Calculated properties

Hg₂AgBSe₄ in I4̄, (102)-oriented surface by r2SCAN+rVV10 (remark: perhaps lowered by a distortion) → surface formation energy 0.4 J m⁻²
CsSrP in P4/nmm by r2SCAN → B_0 21 GPa
Ru₂SrBa₃O₉ in C2/c by r2SCAN+rVV10 → formation energy from the elements -2.4 eV per atom
wolframite-type MgMoO4 in P2/c, (010) surface by r2SCAN → ionisation energy 7.2 eV
TiGe in Pnma, (210)-oriented surface, sites: 1 by RPA, on RPBE's structures → RPA adsorption energy of H -0.04 eV, RPA adsorption energy of N -0.54 eV, adsorption energy difference (H minus N) in the random phase approximation 0.49 eV
Al₃GaP₄ in P4̄3m, substitutional silicon impurity at the phosphorus site by the study of a defect (r2SCAN, along one configuration coordinate) → Huang-Rhys factor of the defect 6.4, acceptor-related photoluminescence bandwidth (room temperature) 0.31 eV
ZnY₃N in Pm3̄m by PBEsol → ρ 5.49 g/cm^3, signed distance to the hull of all other phases (positive above) 53 meV atom⁻¹, Fermi-level density of states 0.72 per eV per atom
LiSb2Te4 in R-3m by r2SCAN+rVV10 → formation energy from the elements -0.3 eV per atom
rock-salt PbTe in Fm-3m by the study of doping limits (r2SCAN, against HSE06's band edges) → n-type doping limit (E_CBM − E_F) 0.07 eV, p-type pinning energy relative to the VBM -0.19 eV
WGa31Sb24As8 in Cm by HSE06 → calculated band gap E_g 0.5 eV
GaCd₂CuTe₄ in I4̄, neutral missing tellurium atom, Te-rich growth conditions by r2SCANh → ΔE_f 2.8 eV
YSc3O6 in Ia-3 by PBEsol → ρ 4.27 g/cm^3, signed distance to the hull of all other phases (positive above) 31 meV atom⁻¹
K2ZnCl4 in Pnma by r2SCAN+rVV10 → magnetization M 0.0 Bohr magnetons per atom
Ir₃Hf₂Sc in P4/mmm by r2SCAN → magnetization M 0.0 Bohr magnetons per atom
C₅H₃NI₂ in Fmm2 by r2SCAN+rVV10 → magnetization M 0.0 Bohr magnetons per atom
SnIn₂ZnO₆ in R3, (101̄7)-oriented surface by r2SCAN+rVV10 → surface formation energy 1.4 J m⁻²
ZnCa₂As₂ in Cmc2₁, (010)-oriented surface by r2SCAN → surface formation energy 0.9 J m⁻²
BiTiNbO6 in Pna21 by HSE06 → magnetization M 0.0 Bohr magnetons per atom
ZnNi₁₅Si₂₄ in P3m1, (101̄3)-oriented surface, NSP calculation by r2SCAN → surface formation energy 1.6 J m⁻²
Ga₄Pd₃Y₂ in Pbcn by r2SCAN → modulus of elasticity in shear 34 GPa, E-modulus 92 GPa
Ba2NCl in R-3m by r2SCAN → high-frequency dielectric constant ε_∞ (r2SCAN) 4.73
TiMg₄N₄ in Cmcm by r2SCAN → calculated band gap E_g 2.5 eV
C40 TaSi₂, dilute La dopant by r2SCAN → dissolution energy of lanthanum 3.04 eV, solution energy of La referenced to its chemical potential at saturation 5.15 eV, ΔV per La atom 20.2 Å3
V₃Mn₂O₈ in C2/m by HSE06 (on a learned potential's structures, which DFT didn't relax again where its forces were small, with any size correction from that potential's own relaxations, and in HSE06's lattice) → HSE06 diffusion barrier for interstitial copper along the most favourable path 0.125 eV
Au₇La₃Ge₄ in C2/m by r2SCAN → modulus of elasticity in shear 29 GPa, E-modulus 80 GPa
AuAgSe in Cmcm by DD-r2SCANH with spin-orbit coupling → bandgap difference (lowest direct − fundamental, DD-r2SCANH) 0.03 eV
stannite-type InZn₂CuSe₄ by the study of doping limits (r2SCAN+rVV10, against HSE06's band edges) → n-type doping limit (E_CBM − E_F) 0.28 eV, p-type pinning energy relative to the VBM 0.26 eV
Ga₄Ni₂Lu₃ in Pnma by r2SCAN → magnetization M 0.0 Bohr magnetons per atom
Ta11IrSi24 in C2 by r2SCAN → B_0 197 GPa
Ba3Sn2As4 in P21/c by r2SCAN+rVV10 → modulus of elasticity in shear 24 GPa, E-modulus 60 GPa
LaGe2 in P6/mmm, no spin by r2SCAN → formation energy from the elements -0.7 eV per atom
Ga₂MgSiN₄ in I4̄2m by PBEsol → ρ 4.69 g/cm^3, signed distance to the hull of all other phases (positive above) 28 meV atom⁻¹